When NTa3Zn3 (Fd-3m) is calculated with r²SCAN, the N_5d(E_F) of Ta in states/(eV·Ta atom) is 0.94, the N_3d(E_F) of Zn in states/(eV·Zn atom) is 0.023 and the N_2p(E_F) of N in states/(eV·N atom) is 0.18.

We ran r²SCAN on Sr3Pd2Au2Ge4 (Immm) and found that its N_4d(E_F) of Sr in states/(eV·Sr atom) is 0.45, its N_4d(E_F) of Pd in states/(eV·Pd atom) is 0.30, its N_5d(E_F) of Au in states/(eV·Au atom) is 0.19, its N_4s(E_F) of Ge in states/(eV·Ge atom) is 0.039 and its N_4p(E_F) of Ge in states/(eV·Ge atom) is 0.73.

We ran r2SCAN+rVV10 on K4TlNp3Se8 (R-3m) and found that its N_6s(E_F) of Tl in states/(eV·Tl atom) is 0.75, its N_6p(E_F) of Tl in states/(eV·Tl atom) is 0.006, its N_6d(E_F) of Np in states/(eV·Np atom) is 0.10, its N_5f(E_F) of Np in states/(eV·Np atom) is 0.52 and its N_4p(E_F) of Se in states/(eV·Se atom) is 0.23.

When Mg4Sc (I4/mmm) is calculated with r²SCAN, the N_3d(E_F) of Sc in states/(eV·Sc atom) is 1.28.

When GaSnZr6 (Pm-3) is calculated with r²SCAN, the N_4d(E_F) of Zr in states/(eV·Zr atom) is 0.99, the N_4s(E_F) of Ga in states/(eV·Ga atom) is 0.032, the N_4p(E_F) of Ga in states/(eV·Ga atom) is 0.23, the N_5s(E_F) of Sn in states/(eV·Sn atom) is 0.036 and the N_5p(E_F) of Sn in states/(eV·Sn atom) is 0.29.

When Ir2ZnZr (P4/mmm) is calculated with r²SCAN, the N_4d(E_F) of Zr in states/(eV·Zr atom) is 0.16, the N_5d(E_F) of Ir in states/(eV·Ir atom) is 0.58 and the N_3d(E_F) of Zn in states/(eV·Zn atom) is 0.005.

We ran r²SCAN on tantalum disilicide (I4/mmm) and found that its N_5d(E_F) of Ta in states/(eV·Ta atom) is 0.47 and its N_3p(E_F) of Si in states/(eV·Si atom) is 0.12.

When Mg3Pd4Sc (P4/mmm) is calculated with r²SCAN, the N_3d(E_F) of Sc in states/(eV·Sc atom) is 0.55 and the N_4d(E_F) of Pd in states/(eV·Pd atom) is 0.14.